When a Mn2FeGa(110) slab in No. 225 (8.2 Å thick layer) is calculated with SOGGA (remark: doubtful: it includes the strain energy of another functional's geometry), the E_surf is 2.36 J/m².